Simulation summary

At the vdW-DF-cx level, cubic MgZnZr6O2 (space group #225) shows a density of states within about 0.4 eV of the Fermi level of 0.930 states/eV per atom and a highest zone-centre vibration of the computed cell of 510.6 cm⁻¹. At the r2SCAN+rVV10 level, trigonal Ti2Mo2Se5Te3 (space group #156) (under biaxial strain of +1% in the (0001) plane) shows a density of states within about 0.4 eV of the Fermi level of 0.302 states/eV per atom, an energy relative to the unstrained cell of 2.157 meV/atom and a mean in-plane stress, positive in tension of 1.567 GPa. According to HSEsol, monoclinic W2AlC (space group #8) has a density of states within about 0.4 eV of the Fermi level of 0.509 states/eV per atom. According to TM, tetragonal ScZr4 (space group #87) has a density of states within about 0.4 eV of the Fermi level of 1.432 states/eV per atom. At the LDA level, YZr3Al8 (space group R3m) shows a density of states within about 0.4 eV of the Fermi level of 0.408 states/eV per atom. According to PBEsol, triclinic Cu2ZnGeSe2STe (space group #1) has a density of states within about 0.4 eV of the Fermi level of 0.129 states/eV per atom, a highest zone-centre vibration of the computed cell of 314.3 cm⁻¹ and an energy of mixing from Cu2ZnGeS3Te and Cu2ZnGeSe3Te in the Cm structure of 3.221 meV/atom. At the LDA level, tetragonal PdAl4Si (space group #141) shows a density of states within about 0.4 eV of the Fermi level of 0.288 states/eV per atom. According to HSE03, orthorhombic Ti4Ta4SiGe3 (space group #38) (under biaxial strain of -2.4% in the (100) plane) has a density of states within about 0.4 eV of the Fermi level of 0.454 states/eV per atom, an energy relative to the unstrained cell of 25.48 meV/atom and a mean in-plane stress, positive in tension of -10.56 GPa.